Within r2SCAN, Ag₅Sb (Amm2, no. 38) is found to have a width of the hyperbolic region of 0.00 eV and a mean imaginary dielectric constant ε₂ due to interband transitions at wavelengths of 800 to 2500 nm of 46.
TiPt₉Zn₂ (P4/mmm, no. 123) was studied in r2SCAN, where its worst-axis resistivity scaling figure of merit ρ0 × λ equals 13.5 ×10⁻¹⁶ Ω m².